compound & symmetry & system & functional & remark & result \\
\hline
gaseous WFCl4 & - & name: tetrachlorofluorotungsten & ωB97M-V without VV10//ωB97X-D3(BJ) & - & permanent dipole moment (PDM) 0.50 D \\
Zr5CuSb3 & P63/mcm & r2SCAN structure & HSE06 + Boltzmann transport with a constant relaxation time & the same calculation in r2SCAN missed its lab check on Hall coefficients for a constant mean free path; so anisotropic that a polycrystal's value can lie far from the mean & ordinary low-field Hall coefficient R_H for B ∥ a at 295 K (negative for electrons) 4.85 ×10⁻¹⁰ m³/C; low-field ordinary R_H (295 K, H ∥ c) -15.2 ×10⁻¹⁰ m³/C; direction-averaged initial slope dρ_H/dB of the ordinary Hall resistivity at 295 K (negative if electron-like) -1.82 ×10⁻¹⁰ m³/C \\
L12 Ag3In & - & averaged over orientations, single crystal with fully diffuse surfaces & PBEsol + a Boltzmann size-effect model & not checked against measurements; its bulk resistivity comes from a calculation that missed its lab check & 295 K resistivity of a square nanowire, 5 nm × 5 nm cross-section 23.0 uOhm cm; 295 K resistivity of a square nanowire, 10 nm × 10 nm cross-section 14.1 uOhm cm; 295 K resistivity of a square nanowire, 20 nm × 20 nm cross-section 9.46 uOhm cm; 295 K resistivity of a square nanowire, 50 nm × 50 nm cross-section 6.70 uOhm cm \\
gas-phase reaction GaMe2(OiPr) → GaMe2 + OiPr & - & - & ωB97M(2)//PBE0-D3(BJ) & not checked against measurements & BDE at 298 K 412.7 kJ mol⁻¹ \\
chlorinated monoclinic HfO2(-111), with 2.3 terminal Cl and 6.9 bridging Cl per nm² & - & one impact of a neutral 25 eV Ar atom, incident along the normal, on a line that passes 0.48 Å from Cl 1.1 Å above the top and 1.72 Å from Hf 0.6 Å below the top, slab at 0 K, depths below the host's highest atom, negative above it & r2SCAN molecular dynamics & one trajectory, not a mean & depth coordinate of the projectile at time 1.2 fs -4.77 Å; depth coordinate of the projectile at time 7.1 fs -4.12 Å; depth coordinate of the projectile at time 13 fs -3.47 Å; depth coordinate of the projectile at time 19.3 fs -2.83 Å; depth coordinate of the projectile at time 23.9 fs -2.46 Å; depth coordinate of the projectile at time 29.7 fs -2.19 Å \\
amorphous InGaZnO4 & - & O atom (bonded to 1 In, 1 Ga and 2 Zn; 3.90 Å from the defect) at interstitial H (charge -1; as a hydroxyl; nearest metals Ga at 2.6 Å, Zn at 2.6 Å, Zn at 2.8 Å, In at 2.9 Å and In at 3.1 Å) & HSE06 on r2SCAN geometries & such values missed their lab check; a learned potential made the glass; metals trap two of the electrons, and in HSE06 such forms are almost never as stable as charge +1 & ¹⁷O quadrupolar coupling constant C_Q 3.26 MHz \\
gas-phase reaction Ge(NEt2)4 → Ge(NEt2)3 + NEt2 & - & - & r2SCAN-D4//PBE0-D3(BJ) & not checked against measurements & BDE at 298 K 259.6 kJ mol⁻¹ \\
Σ9 (111)/(-1-15)[1-10] asymmetric tilt grain boundary in CsCl-type NiAl & - & - & LAK + Landauer transport & the same calculation in r2SCAN missed its lab check on pure metals' clean boundaries & resistance–area product (RA) 0.957 fΩ m²; average electron reflection coefficient, incident from the (111) grain 51.9 %; average electron reflection coefficient, incident from the (-1-15) grain 47.6 %; Landauer conductance per unit area 0.5192 ×10¹⁵ S/m² \\
iron–nickel neutral-atom pair in isolation & - & lowest electronic state found, relative to the separate atoms & scalar-relativistic MP2 & not checked against measurements; less sure, as one determinant describes the pair poorly & potential energy of interaction with the atoms 0.5 Å apart 1157.1 eV; potential energy of interaction with the atoms 1.6 Å apart 0.660 eV; potential energy of interaction with the atoms 1.8 Å apart 0.637 eV \\
t-HfO2:Sc (P42/nmc) with 12.5% Sc on the cation sublattice and 3.12% charge-compensating V_O on the O sublattice & - & clamped to the polar phase's (001) plane at -2% biaxial strain, in its own lowest orientation, one quasi-random Hf28Sc4O62 cell & LDA & not checked against measurements & shortest cell edge in the pseudocubic setting 4.887 Å; middle pseudocubic lattice parameter 5.051 Å; max(a_pc, b_pc, c_pc) 5.089 Å \\
amorphous mixed oxide of indium, gallium and zinc in the atomic proportions 1:3:2 & - & O atom (bonded to 2 Ga and 1 Zn; 3.59 Å from the defect) at interstitial H (charge -1; as a hydroxyl; nearest metals Zn at 2.4 Å, Zn at 2.5 Å, Ga at 2.5 Å, Zn at 2.8 Å and In at 3.1 Å) & LAK on r2SCAN geometries & such values missed their lab check; a learned potential made the glass; metals trap two of the electrons, and in HSE06 such forms are almost never as stable as charge +1; includes a lasting rearrangement of the glass & ¹⁷O quadrupolar coupling constant C_Q 4.40 MHz \\
the second transition state in the aqueous cleavage of the Si-O bond of Si(OH)2F-OSi(OH)3 (a cluster model of SiO2) by H3PO4 & - & 3 further explicit waters, etchant at 1 mol/L, associative path; at this point: H transfer & B3LYP-D4/C-PCM & - & Si–O_LG distance (LG: leaving group) 1.835 Å; absolute value of the imaginary frequency 562 cm^-1 \\